Computed values

CrCePO [P4/nmm] | DFT-r2SCAN | n(P 3p) per atom summed over filled states 3.9 | mean energy of the filled phosphorus 3p states measured from the Fermi level -3.46 eV | n(O 2p) per atom summed over filled states 4.6 | mean energy of the filled oxygen 2p states measured from the Fermi level -4.76 eV